Formula & Space group & Theory & Density [g/cm³] & E$_{hull}$ (compound itself excluded from the hull) [meV per atom] & Cohesive energy of the solid [eV atom⁻¹] \\
\hline
příbramite (CuSbSe2) & Pnma & r2SCAN+rVV10 & 6.09 & 84 & 3.24 \\